Ga3PSb2 (space group Pmm2), As replacing Sb (site 3 of 3), site fraction 1/8
functional: PET-OMat-S (machine-learned potential)
energy of substitution: -0.29 eV

B4Co3Fe5 (space group Cm), Ni replacing Fe (site 4 of 5), site fraction 1/15
functional: r2SCAN+rVV10
remark: doubtful: it includes the strain energy of another functional's geometry
energy of substitution: -0.03 eV

Ag3Pt2 (space group P2/m), neutral Ag monovacancy (site 2 of 3), simulation box of 30 atoms
functional: r²SCAN
DOS within ~0.4 eV of EF: 0.464 states/eV per atom

Li2N12NaNb3Sc6 (space group Fmm2)
functional: MGGAC
theoretical energy gap: 1.37 eV

(110) Cs2PdS2 surface (space group Cmc2_1), slab thickness = 10.6 Å
functional: HSE
theoretical energy gap: 1.28 eV

InLaSr2Te4 (space group P2/m), neutral Sr monovacancy (site 2 of 2), 32-atom cell, chemical potentials of the pure elements
functional: TM
remark: doubtful: it includes the strain energy of another functional's geometry
E_form: 3.87 eV

(10-10) Pb6STe5 surface (space group P-3m1), slab thickness = 7.8 Å
functional: HISS+SOC
CBM depth below vacuum: 4.25 eV

MgY5Sc4 (space group P4/mmm), (110) surface, 9.7 Å film
functional: HSEsol
theoretical energy gap: 0.00 eV

PbFCl-type BaFI, O replacing F, site fraction 1/8
functional: GGA-PBEsol
remark: doubtful: the moment doesn't fit the electron count, so bands are partly filled on this k-mesh
net spin magnetization integrated over the cell: 0.896 Bohr magnetons
largest local spin magnetic moment μ_spin: 0.302 Bohr magnetons

BiLa2Rh2, slab model of the (100) surface, thickness t ≈ 8 Å (ordered-cell indices), Ce substitution at the outermost La sites
functional: GGA-PBEsol
remark: doubtful
mean nearest-neighbour distance: 2.656 angstrom
shortest interatomic distance between a substituted site and the remainder of the film: 2.546 angstrom

HfTi2Si2 (space group P4/mbm), (100) surface, 10.3 Å film
functional: MGGAC
work function Φ: 4.06 eV

Ca2GaIn3Zn4 (space group P-4m2), neutral Ca-on-In antisite defect (5-fold site), 30-atom cell, chemical potentials of the pure elements
functional: r2SCAN+D3(BJ)-ATM
remark: doubtful: it includes the strain energy of another functional's geometry
E_form: 0.58 eV

B6TaTi2 (space group P-31m), neutral Ta monovacancy, 54-atom cell, chemical potentials of the pure elements
functional: optB88-vdW
remark: doubtful: it includes the strain energy of another functional's geometry
E_form: 2.69 eV

SrCaGe (space group P4/nmm), (100) surface, 17.1 Å film
functional: LAK
ionization energy: 2.97 eV

Al3MnSi2Y3 (space group P-62m)
functional: MS2
DOS within ~0.4 eV of EF: 0.418 states/eV per atom
spin polarization P close to the Fermi level: -32.51 %
largest local spin magnetic moment μ_spin: 2.447 Bohr magnetons

O6ScY3 (space group R-3), Ta replacing Sc (site 2 of 2), site fraction 1/4
functional: GGA-PBEsol
net spin magnetization integrated over the cell: 1.981 Bohr magnetons
largest local spin magnetic moment μ_spin: 1.072 Bohr magnetons

(100) Au4Cu3InSn4 surface (space group C2/m), slab thickness = 19.9 Å
functional: PET-OMat-S (machine-learned potential)
surface energy σ: 0.53 J m⁻²

FeScSi, slab model of the (100) surface, thickness t ≈ 10 Å (ordered-cell indices), Ni substitution at the outermost Fe sites
functional: r²SCAN
remark: doubtful
work function Φ: 4.07 eV

AgSe2Y (space group P2_12_12_1)
functional: r²SCAN
mean atomic volume: 24.9 A^3/atom

(10-10) GaZr2 surface (space group P6_3/mmc), slab thickness = 8.3 Å
functional: r²SCAN
mean nearest-neighbour distance: 2.797 angstrom
vertical distance between the film's topmost and bottommost nuclei: 6.935 angstrom
shortest interatomic distance: 2.711 angstrom

Bi2LaPd (space group P4/nmm)
functional: r²SCAN
theoretical energy gap: 0.00 eV

(110) CrMn2Si surface (space group P4/mmm), slab thickness = 3.9 Å
functional: PBEsol+SOC
remark: doubtful
work function Φ: 4.85 eV

(0001) AlCu2Ni3 surface (space group P-3m1), slab thickness = 12.3 Å
functional: PET-OMat-S (machine-learned potential)
surface energy σ: 1.91 J m⁻²

La2RhSn4 (space group Amm2), (010) surface, 9.2 Å film
functional: GGA-PBEsol
DOS within ~0.2 eV of EF: 0.559 states/eV per atom